First-principles data

compound & space group & functional & result \\
\hline
Pd₃P₂S₈ (palladium thiophosphate) & P-3m1 & r2SCAN+rVV10 & average Pd vibrational frequency ωav 154 1/cm; average P vibrational frequency ωav 402 1/cm; average S vibrational frequency ωav 267 1/cm \\
KBr & Pm-3m & r2SCAN+rVV10 & average K vibrational frequency ωav 103 1/cm; average Br vibrational frequency ωav 80 1/cm \\